DFT results

cubic perovskite MgCsF3 by DD-r2SCANH with spin-orbit coupling -> computed energy band gap 11.80 eV
AuBaSi in P-6m2 by phonons alone in PBEsol, at 300 K -> electron mean free path at 300 K 4.1 nm
Mo7V5P4 in C2 by r2SCAN -> signed spin polarisation of the current (majority +, minority −) 0.0 %, minimum plasma frequency over all directions 1.79 eV, largest principal plasma frequency 1.95 eV, ρλ 35.2 10⁻¹⁶ Ω m², ρ0λ along the optimal transport axis 32.8 10⁻¹⁶ Ω m², ρλ figure of merit along the least favorable axis 37.4 10⁻¹⁶ Ω m²
La3Ge2Cl3 in C2/m by r2SCAN+rVV10, from the Fermi surface -> average unscreened plasma frequency 2.07 eV